orthorhombic CsCdAlSb$_{2}$ in Cmme
functional: r2SCAN+rVV10
average partial charge on cesium by Bader partitioning: 0.77 e
average partial charge on cadmium by Bader partitioning: 0.20 e
average partial charge on aluminum by Bader partitioning: 1.68 e
average partial charge on antimony by Bader partitioning: -1.32 e